We ran harmonic transition-state theory on r2SCAN+rVV10//rev-vdW-DF2 on Al(iPr-amd)Cl₂* → AlCl₂* + iPr-amd* on Al/Co-terminated CoAl(110) (iPr-amd: N,N'-diisopropylacetamidinate) (remark: the same calculation in rev-vdW-DF2 missed its lab check on barriers; the program warned about an electronic state; the slab's lower magnetic state isn't used) and found that its log10 of the forward rate constant in s⁻¹ (200 °C) is 10.8, its log10 of the forward rate constant in s⁻¹ (300 °C) is 11.2 and its log10 of the forward rate constant in s⁻¹ (400 °C) is 11.4. When interstitial C at the hcp Ru (12 -10 -2 3)/(-4 -6 10 13) asymmetric 53° boundary (MLIP stability rank 2/123 (rank 1 most stable), solute coverage 0.77 atoms/nm²) is calculated with r2SCAN, the shortest C-Ru distance is 2.02 Å, the Bader charge of the C solute is -0.81 e and the Voronoi volume of the C solute is 10.0 Å³. We ran PBEsol + Landauer transport on the Mn-decorated Σ9 (221)[11̄0] symmetric tilt grain boundary in fcc Cu (taking the place of copper atoms, 2.61 solute atoms per square nanometre) (remark: the same calculation in r2SCAN missed its lab check on pure metals' clean boundaries; the functionals differ widely on the added resistance; what a magnetic solute adds depends strongly on the functional; may not be converged) and found that its specific resistance of one spin channel alone (spin up) is 0.508 fΩ m² and its specific resistance of one spin channel alone (spin down) is 0.773 fΩ m². When the reaction Ge-S + H2O → Ge-OH + H-S of one molecule with one Ge-S bond in GeS₂ in the amorphous state (at one 2.14 Å bond picked for a low transition state and for a low product, with the attacked Ge bonded to 3 S, and the leaving S to 2 Ge at an angle of 100° to the bond, with the molecule beside it, before it reacts) is calculated with r2SCAN+rVV10 (remark: a learned potential made the glass), the distance from the attacked Ge to the leaving S is 2.18 Å, the distance from the attacked Ge to the molecule's O is 1.94 Å, the distance from the molecule's O to the transferred H is 1.03 Å and the distance from the leaving S to the transferred H is 3.88 Å.